With HISS, we obtain for substitutional vanadium on the Si site adjacent to substitutional Cl on the C site in 4H-carborundum (on the quasi-cubic site of C and the quasi-cubic site of Si, net spin 2 μB at charge +2 and 3 μB at charge +1) (remark: the spin is unsure; this method missed its lab check) a (2+/+) defect level above the top of the valence band of 2.59 eV and a (2+/+) defect level below the bottom of the conduction band of 1.09 eV. With HSE06 on r2SCAN geometries, we obtain for Ag interstitial in a-HfO$_2$ (most stable site in each amorphous cell, cell-averaged) (remark: not checked against measurements; a learned potential made the glass; charge or spin leaves the guest in some cells) a (2+/+) defect level above the top of the valence band of 0.80 eV. Calculations on interstitial B in MgZn3Se4 (space group P-43m) (an ordered alloy) with G₀W₀@r2SCAN + r2SCAN relaxation energies (remark: a lower state may be missing; an unsure finite-size correction; the host's gap may be too narrow; not converged with the cell's size; not checked against measurements) yield a (3+/+) defect level above the top of the valence band of 1.19 eV. Calculations on substitutional Ir on the Ga site (IrGa) in gallium(III) antimonide with DD-RSH-CAM (remark: an unsure finite-size correction; spin-orbit coupling matters here, and is left out; less sure for a partly filled d or f shell; a charge may not be stable) yield a (+/0) defect level above the top of the valence band of 0.08 eV, a (+/0) defect level below the bottom of the conduction band of 0.93 eV, a (-/2-) defect level above the top of the valence band of 0.95 eV and a (-/2-) defect level below the bottom of the conduction band of 0.06 eV. Calculations on interstitial O (O$_{\mathrm{i}}$) in MgZnSe$_2$ (space group P$\bar{4}$m2) (ordered alloy) with HSE06 (remark: a lower state may be missing; the host's gap may be too narrow; this method missed its lab check) yield a (+/0) defect level above the top of the valence band of 0.20 eV, a (+/0) defect level below the bottom of the conduction band of 2.74 eV, a (0/2-) defect level above the top of the valence band of 1.96 eV and a (0/2-) defect level below the bottom of the conduction band of 0.98 eV. With r2SCAN with HSE06 band edges, we obtain for substitutional Ag on the Y site (AgY) in rhombohedral yttrium oxide fluoride (space group R$\bar{3}$m) (remark: less sure for a partly filled d or f shell; a lower state may be missing; an unsure finite-size correction; the carriers may be the host's own; a charge may not be stable; the host's gap may be too narrow) a (2-/4-) defect level above the top of the valence band of 6.33 eV and a (2-/4-) defect level below the bottom of the conduction band of 0.31 eV. Calculations on the Zn-F pair (ZnGa–FO) in monoclinic gallia (charge-state-specific ground-state geometry) with HSEsol (remark: not checked against measurements) yield a (+/0) defect level above the top of the valence band of 0.50 eV, a pressure coefficient of the energy separation from the VBM up to the (+1/0) level of -12 meV/GPa and a pressure dependence of the (+1/0) level depth below E$_C$, d(E$_C$ − E$_T$)/dP of 56 meV/GPa. Calculations on substitutional Li on the In site (LiIn) in InAl$_7$N$_8$ (space group Cm) (ordered alloy) with HSE06 (remark: the host's gap may be too narrow) yield a (+/0) defect level above the top of the valence band of 0.52 eV, a (+/0) defect level below the bottom of the conduction band of 4.02 eV, a (0/-) defect level above the top of the valence band of 1.12 eV, a (0/-) defect level below the bottom of the conduction band of 3.42 eV, a (-/2-) defect level above the top of the valence band of 1.78 eV and a (-/2-) defect level below the bottom of the conduction band of 2.76 eV. Calculations on interstitial Co (Co$_{\mathrm{i}}$) in rhombohedral lanthanum aluminum oxide with G₀W₀@r2SCAN + r2SCAN relaxation energies (remark: a lower state may be missing; less sure for a partly filled d or f shell; r2SCAN misplaces the host's 4f levels; the host's gap may be too narrow; not converged with the cell's size; not checked against measurements) yield a (2+/+) defect level above the top of the valence band of 2.20 eV and a (+/0) defect level above the top of the valence band of 4.32 eV. Calculations on interstitial Ag in Zn4SeS3 (space group P-43m) (an ordered alloy) with HSE06 (remark: a lower state may be missing; less sure for a partly filled d or f shell; a charge may not be stable; the host's gap may be too narrow; this method missed its lab check) yield a (+/-) defect level above the top of the valence band of 2.99 eV and a (+/-) defect level below the bottom of the conduction band of 0.04 eV. With DD-r2SCAN, we obtain for the vacancy-C pair (VO–CO) in baddeleyite-type hafnium dioxide (4-fold Hf-coordinated O site (mean distance 2.20 Å) and 3-fold Hf-coordinated O site (mean distance 2.08 Å), total magnetic moment 1 μB for q = -1 and 0 μB for q = -2, metastable configuration for q = -2) a (-/2-) defect level above the top of the valence band of 5.50 eV and a (-/2-) defect level below the bottom of the conduction band of 1.08 eV. With DD-r2SCAN, we obtain for the P-Cd pair (PIn–CdIn) in indium monophosphide (charge-state-specific ground-state geometry) a (0/-) defect level above the top of the valence band of 1.32 eV, a pressure coefficient of the energy separation from the VBM up to the (0/-1) level of -5 meV/GPa and a pressure dependence of the (0/-1) level depth below E$_C$, d(E$_C$ − E$_T$)/dP of 92 meV/GPa. Calculations on substitutional Cr on the Mg site (CrMg) in Mg$_3$CdTe$_4$ (space group P$\bar{4}$3m) (ordered alloy) with DD-RSH-CAM (remark: spin-orbit coupling matters here, and is left out; less sure for a partly filled d or f shell; this method missed its lab check) yield a (0/-) defect level above the top of the valence band of 2.55 eV and a (0/-) defect level below the bottom of the conduction band of 0.81 eV. With DD-r2SCAN, we obtain for substitutional Al on the Ti site (AlTi) in antiferrodistortive strontium titanium oxide (spin magnetic moments of 2 and 1 μB in charge states +1 and 0, respectively) (remark: one charge is never the lowest (negative U); depends on the cell's size; the host itself traps this carrier about as well; may include a distortion of the host itself) a (+/0) defect level above the top of the valence band of 0.58 eV and a (+/0) defect level below the bottom of the conduction band of 3.17 eV. Calculations on As on Si's site next to Pt on Si's site in diamond cubic Si (space group Fd-3m) (net spin 0 μB at charge +1 and 1 μB at charge 0) with HISS (remark: this method missed its lab check) yield a (+/0) defect level above the top of the valence band of 0.72 eV and a (+/0) defect level below the bottom of the conduction band of 0.70 eV. Calculations on the vacancy-Zn pair (VO–ZnAl) in α-aluminium oxide (space group R$\bar{3}$c) (charge-state-specific ground-state geometry) with DD-r2SCAN (remark: not checked against measurements) yield a (0/-) defect level above the top of the valence band of 5.17 eV, a pressure coefficient of the energy separation from the VBM up to the (0/-1) level of -3 meV/GPa and a pressure dependence of the (0/-1) level depth below E$_C$, d(E$_C$ − E$_T$)/dP of 53 meV/GPa. Calculations on substitutional Sr on the Al site (SrAl) in normal spinel magnesium aluminium oxide with HSE06 (remark: a lower state may be missing; the host's gap may be too narrow; not checked against measurements) yield a (+/0) defect level above the top of the valence band of 0.52 eV, a (+/0) defect level below the bottom of the conduction band of 6.66 eV, a (0/-) defect level above the top of the valence band of 1.02 eV and a (0/-) defect level below the bottom of the conduction band of 6.16 eV. With DD-RSH-CAM, we obtain for substitutional P on the O site (PO) in zirconium(IV) silicate (space group I4$_1$/amd) (remark: this method missed its lab check) a (5+/3+) defect level above the top of the valence band of 3.77 eV, a (5+/3+) defect level below the bottom of the conduction band of 4.23 eV, a (3+/+) defect level above the top of the valence band of 3.88 eV, a (3+/+) defect level below the bottom of the conduction band of 4.12 eV, a (+/0) defect level above the top of the valence band of 4.48 eV and a (+/0) defect level below the bottom of the conduction band of 3.52 eV. Calculations on free-standing 2H-WSe$_2$ monolayer containing Al_W beside V_Se with r2SCAN+rVV10 (remark: such values missed their lab check) yield a (+/0) defect level above the top of the valence band of 0.02 eV, a (+/0) defect level below the bottom of the conduction band of 1.68 eV, a vacuum-aligned ε(+1/0) of -5.32 eV, a (0/-) defect level above the top of the valence band of 0.93 eV, a (0/-) defect level below the bottom of the conduction band of 0.77 eV and a vacuum-aligned ε(0/-1) of -4.41 eV. Calculations on interstitial N in C (space group Fd-3m) (net spin 0 μB at charge +1 and 1 μB at charge 0) with HSE06 yield a (+/0) defect level above the top of the valence band of 0.73 eV and a (+/0) defect level below the bottom of the conduction band of 4.56 eV. With HISS, we obtain for the N-Li pair (NO–LiZn) in indium gallium zinc oxide (space group P2/m) (ordered cation arrangement, at the O site with 2 Ga and 2 Zn nearest neighbours, mean distance 2.03 Å, net magnetization 2 μB in charge state +2 and 1 μB in charge state +1, metastable structure in charge state +1) (remark: one charge is never the lowest (negative U); this method missed its lab check) a (2+/+) defect level above the top of the valence band of 1.81 eV and a (2+/+) defect level below the bottom of the conduction band of 2.24 eV. Calculations on substitutional Er on the Zn site (ErZn) in MgZnO$_2$ (space group Pmc2$_1$) (ordered alloy) with r2SCAN with HSE06 band edges + a hydrogenic model with r2SCAN's band mass (remark: the host's gap may be too narrow; this method missed its lab check; 4f levels left out) yield a (+/0) defect level above the top of the valence band of 3.78 eV and a (+/0) defect level below the bottom of the conduction band of 0.08 eV. Calculations on aluminum ad-atom on a free-standing GaTe sheet one layer thick with r2SCAN+rVV10 (remark: the same atoms are lower as another defect; such values missed their lab check) yield a (+/0) defect level above the top of the valence band of 1.33 eV, a (+/0) defect level below the bottom of the conduction band of 0.52 eV and a vacuum-aligned ε(+1/0) of -4.21 eV. With dielectric-dependent range-separated hybrid r2SCAN, we obtain for Si on S's site in free-standing monolayer 1T-ZrS2 (remark: depends on the cell's size; one charge is never the lowest in HSE06 (negative U); a charge is only barely stable; such values missed their lab check) a (0/-) defect level above the top of the valence band of 2.20 eV, a (0/-) defect level below the bottom of the conduction band of 0.66 eV and a vacuum-aligned ε(0/-1) of -5.31 eV. Calculations on substitutional Pd on the Al site (PdAl) in Al$_8$SbAs$_7$ (space group F$\bar{4}$3m) (ordered alloy, 16e Wyckoff site, mixed As3Sb1 coordination shell, average bond length 2.49 Å) with HSE06 (remark: less sure for a partly filled d or f shell; a lower state may be missing) yield a (+/0) defect level above the top of the valence band of 0.21 eV, a (+/0) defect level below the bottom of the conduction band of 1.46 eV, a (0/-) defect level above the top of the valence band of 0.91 eV and a (0/-) defect level below the bottom of the conduction band of 0.76 eV. Calculations on Nb dissolved interstitially in a-SiCN:H with 39% H (most stable site in each amorphous cell, cell-averaged) with PBEsol on r2SCAN geometries (remark: not checked against measurements; the glass is a bond-switching model; this method may prefer other sites) yield a (2+/+) defect level above the top of the valence band of 0.73 eV and a (+/0) defect level above the top of the valence band of 1.17 eV. Calculations on substitutional Bi on the Ti site (BiTi) in anatase titanium(IV) oxide (space group I4$_1$/amd) (spin magnetic moments of 0 and 1 μB in charge states +1 and 0, respectively) with r2SCAN (remark: one charge is never the lowest (negative U); this method missed its lab check) yield a (+/0) defect level above the top of the valence band of 2.12 eV and a (+/0) defect level below the bottom of the conduction band of 0.40 eV. Calculations on interstitial H (H$_{\mathrm{i}}$) in c-boron monoarsenide (spin magnetic moments of 0 and 1 μB in charge states +1 and 0, respectively) with HSE06 yield a (+/0) defect level above the top of the valence band of 0.64 eV and a (+/0) defect level below the bottom of the conduction band of 1.19 eV. Calculations on Sc on Mg's site next to Sc on Mg's site in MgO (space group Fm-3m) (in its lowest form at each charge) with HSE06 (remark: the pair may not be bound; not checked against measurements) yield a (2+/+) defect level above the top of the valence band of 5.13 eV, a pressure coefficient of the energy separation from the VBM up to the (+2/+1) level of -6 meV/GPa and a pressure dependence of the (+2/+1) level depth below E$_C$, d(E$_C$ − E$_T$)/dP of 70 meV/GPa. With DD-RSH-CAM, we obtain for interstitial Pt in rhombohedral Bi2Se3 (space group R-3m) (remark: a lower state may be missing; spin-orbit coupling matters here, and is left out; less sure for a partly filled d or f shell; a charge may not be stable; this method missed its lab check) a (4+/3+) defect level above the top of the valence band of 0.01 eV, a (4+/3+) defect level below the bottom of the conduction band of 0.73 eV, a (3+/2+) defect level above the top of the valence band of 0.07 eV and a (3+/2+) defect level below the bottom of the conduction band of 0.68 eV. Calculations on substitutional Re on the Al site (ReAl) in aluminium nitride (total magnetic moment 5 μB for q = -1 and 4 μB for q = -2, metastable configuration at q = -2) with HSE06 yield a (-/2-) defect level above the top of the valence band of 5.14 eV and a (-/2-) defect level below the bottom of the conduction band of 0.46 eV. Calculations on substitutional Pd on the Al site (PdAl) in luzonite Ga$_3$AlAs$_4$ (space group P$\bar{4}$3m) (ordered alloy) with HSE06 (remark: less sure for a partly filled d or f shell) yield a (+/0) defect level above the top of the valence band of 0.23 eV, a (+/0) defect level below the bottom of the conduction band of 1.45 eV, a (0/-) defect level above the top of the valence band of 0.70 eV, a (0/-) defect level below the bottom of the conduction band of 0.98 eV, a (-/2-) defect level above the top of the valence band of 1.23 eV and a (-/2-) defect level below the bottom of the conduction band of 0.44 eV.